Simulation summary

[LAK on r²SCAN geometries] amorphous InGaZnO4, H atom (of a hydroxyl; nearest O at 0.965 and 2.32 Å; its O has Zn at 1.97 Å (which has 4 O), Zn at 2.05 Å (5 O)) at interstitial H (charge -1; as a hydroxyl; nearest metals Zn at 2.3 Å, Zn at 2.5 Å, Ga at 2.6 Å, Zn at 2.6 Å and Ga at 2.7 Å) (remark: such values missed their lab check, which had only other elements; a learned potential made the glass; metals trap two of the electrons, and in HSE06 such forms are almost never as stable as charge +1): electric quadrupole coupling constant C_Q of the ²H nucleus = 0.301 MHz, EFG tensor asymmetry = 0.06
[optB88-vdW//r²SCAN+rVV10] methylated amorphous SiO2 as a model for SiOCH, with 2.8 Si–CH3 nm⁻² and 1.4 OH nm⁻², reaction Ru(tmm)(CO)3 → Ru(tmm)(CO)2* + CO (Ru(tmm)(CO)3 = tricarbonyl(trimethylenemethane)ruthenium) at a full inhibitor layer of butyl(dimethylamino)dimethylsilane (bound by SiMe2(nBu)(NMe2) + H* → SiC6H15* + C2H7N; 0.7 per nm²), lateral cell area: 1.45 nm² (remark: not checked against measurements; one patch of a glass that a learned potential made; the slab may have a lower form): reaction energy with the products still adsorbed, referenced to the separated reactants = 1.07 eV, E(separated products) − E(separated reactants) = 1.36 eV